Computed values

| crystal | space group | case | method | remark | result |
|---|---|---|---|---|---|
| cubic PdFe₂Cr | Fm3̄m | - | LDA (VWN) | not the ground state; doubtful | density of states within about 0.2 eV of the Fermi level 1.877 states/eV per atom; mean Fermi velocity 1.755 10⁵ m/s; spin polarisation near the Fermi level -36.11 %; largest spin moment on one atom 1.884 μB |
| hexagonal Ti₅Ge | P6̄2m | - | OFR2 | - | density of states within about 0.2 eV of the Fermi level 1.129 states/eV per atom |
| orthorhombic Sb₄SeTe₅ | Imm2 | at 3 GPa | r2SCAN-L | - | density of states within about 0.2 eV of the Fermi level 0.621 states/eV per atom |
| rhombohedral VNiO₃ | R3̄ | - | GAM | doubtful | density of states within about 0.2 eV of the Fermi level 0.478 states/eV per atom; spin polarisation near the Fermi level -100 %; largest spin moment on one atom 1.337 μB |
| tetragonal Ge₂Zn₂STe₃ | P4/mmm | - | r2SCAN | - | density of states within about 0.2 eV of the Fermi level 0.185 states/eV per atom |
| Ta2Ti2BiSb | I4mm | - | vdW-DF-cx | - | density of states within about 0.2 eV of the Fermi level 0.625 states/eV per atom |
| RuCo6Ag3 | P3m1 | +2.4% uniaxial strain along [1-100] | r2SCAN | - | density of states within about 0.2 eV of the Fermi level 0.722 states/eV per atom; spin polarisation near the Fermi level -40.09 %; largest spin moment on one atom 1.940 μB |
| orthorhombic CoRuMo | Amm2 | +1% biaxial strain in the (001) plane, other dimensions held | MGGAC | - | density of states within about 0.2 eV of the Fermi level 0.942 states/eV per atom |
| tetragonal CuPd₅ | P4/mmm | on the lattice of Pd5Ag | PBEsol | - | density of states within about 0.2 eV of the Fermi level 1.846 states/eV per atom |
| tetragonal InPd₆V | P4/mmm | - | rVV10 | - | density of states within about 0.2 eV of the Fermi level 0.610 states/eV per atom; spin polarisation near the Fermi level 46.68 %; largest spin moment on one atom 0.730 μB |
| rhombohedral ZrLaN₂ | R3̄m | +2.25% biaxial strain in the (0001) plane | r2SCAN | - | density of states within about 0.2 eV of the Fermi level 0.262 states/eV per atom; mean Fermi velocity 7.553 10⁵ m/s; energy relative to the unstrained cell 13.78 meV/atom; mean in-plane stress, positive in tension 6.740 GPa |
| Sc2MnNi3 | Cmmm | - | optB88-vdW | - | density of states within about 0.2 eV of the Fermi level 0.711 states/eV per atom; spin polarisation near the Fermi level -24.14 %; largest spin moment on one atom 3.309 μB |